First-principles data

Calculations on cubic ordered In₀.₇₅Ga₀.₂₅Sb (space group #215) with r2SCAN+rVV10 yield an In 5s orbital occupancy per atom of 1.1, a DOS-weighted average of E − E_VBM over occupied In 5s states of -5.98 eV, an In 5p orbital occupancy per atom of 1.9, a Ga 4s orbital occupancy per atom of 1.2, a DOS-weighted average of E − E_VBM over occupied Ga 4s states of -6.91 eV and a Ga 4p orbital occupancy per atom of 2.0.

Calculations on hexagonal LaPoF (space group #194) with DFT-r2SCAN yield a hole effective mass in the ab plane of 0.75 m0 and a hole effective mass along the c axis of 1.0 m0.

Calculations on ZrFe3Co3Ga6 (space group P-1) with DFT-r2SCAN yield a ρ × λ (worst axis) of 30.6 ×10⁻¹⁶ Ω m².

With DFT-r2SCAN, we obtain for orthorhombic Pt₂AlO₆ (space group #58) a plasma energy ħω_p of 1.47 eV, an rms band velocity at the Fermi level of 1.42 ×10⁵ m/s, a figure of merit ρ_0λ of 34.1 ×10⁻¹⁶ Ω m², a plasma frequency along the direction where it is lowest of 1.39 eV, a maximum plasma frequency of 1.61 eV and a best-axis ρλ of 28.0 ×10⁻¹⁶ Ω m².